When Au2BeF4 (#121) (using the BeAg2F4 cell parameters) is calculated with PBEsol, the reflectance at 589 nm is 12.96 %, the refractive index at 589 nm is 2.058, the extinction coefficient κ (λ = 589 nm) is 0.327, the refractive index at 193 nm is 1.699 and the extinction coefficient κ (λ = 193 nm) is 0.635.

When YHf4Co5 (P4/mmm) is calculated with PBEsol, the reflectance at 589 nm is 51.29 %.

We ran PBEsol on Al6CuNiIr2 (#38) and found that its reflectance at 589 nm is 45.05 %, its refractive index at 589 nm is 3.182, its extinction coefficient κ (λ = 589 nm) is 2.382, its refractive index at 193 nm is 1.872 and its extinction coefficient κ (λ = 193 nm) is 2.532.

When LuYC3N6 (#8) is calculated with HSE06+BSE, the reflectance at 589 nm is 14.19 % and the refractive index at 589 nm is 2.209.

When YCsRb2F6 (#225) is calculated with BEEF-vdW, the reflectance at 589 nm is 3.488 %, the refractive index at 589 nm is 1.459, the extinction coefficient κ (λ = 589 nm) is 0.000, the refractive index at 193 nm is 1.634 and the extinction coefficient κ (λ = 193 nm) is 0.089.

We ran HSE06+BSE on Kr (#225) (at 8 GPa) and found that its reflectance at 589 nm is 7.603 %, its refractive index at 589 nm is 1.761, its refractive index at 193 nm is 2.053 and its extinction coefficient κ (λ = 193 nm) is 0.000. Experiment gives Kr (solid, Fm-3m) at ambient pressure a refractive index of 1.367 (at 589 nm, 67 K).

We ran PBEsol on GaFe6Ge (#187) (-3% (0001) biaxial strain, out-of-plane dimension fixed) and found that its reflectance at 589 nm is 62.98 %, its refractive index at 589 nm is 2.991, its extinction coefficient κ (λ = 589 nm) is 4.048, its refractive index at 193 nm is 1.858 and its extinction coefficient κ (λ = 193 nm) is 1.993.

We ran r2SCAN on Co2Ni3Ru (#156) and found that its reflectance at 589 nm is 70.22 %, its refractive index at 589 nm is 2.636, its extinction coefficient κ (λ = 589 nm) is 4.711, its refractive index at 193 nm is 1.127 and its extinction coefficient κ (λ = 193 nm) is 1.994.

We ran PBEsol on VTaTi2N2 (#99) (under biaxial strain of -0.5% in the (100) plane) and found that its reflectance at 589 nm is 54.09 %, its refractive index at 589 nm is 2.854, its extinction coefficient κ (λ = 589 nm) is 3.165, its refractive index at 193 nm is 1.576 and its extinction coefficient κ (λ = 193 nm) is 2.261.

When SnCd2SSe2 (#164) is calculated with PBEsol, the reflectance at 589 nm is 36.84 %, the refractive index at 589 nm is 2.785, the extinction coefficient κ (λ = 589 nm) is 1.820, the refractive index at 193 nm is 1.116 and the extinction coefficient κ (λ = 193 nm) is 1.587.

We ran PBEsol on La2PdAs2 (P63/mmc) and found that its reflectance at 589 nm is 38.67 %, its refractive index at 589 nm is 3.476, its extinction coefficient κ (λ = 589 nm) is 1.623, its refractive index at 193 nm is 1.678 and its extinction coefficient κ (λ = 193 nm) is 2.298.

When CdBa2SeO6 (#225) is calculated with sX-LDA, the reflectance at 589 nm is 14.44 %, the refractive index at 589 nm is 2.226, the extinction coefficient κ (λ = 589 nm) is 0.026, the refractive index at 193 nm is 2.260 and the extinction coefficient κ (λ = 193 nm) is 0.256.